{"compound": "diamond cubic Si", "space_group": "Fd-3m", "system": "interstitial W, charge +1, spin 1/2, about C3v symmetry, nucleus: Si with 4 Si at 2.34 to 2.38 Å and 1 W at 2.50 Å, 2.5 Å from the atom with the most spin", "method": "DD-PBE0 on HSE06 geometries", "remark": "sensitive to the k-mesh", "Voronoi spin population of the atom [electrons]": 0.019}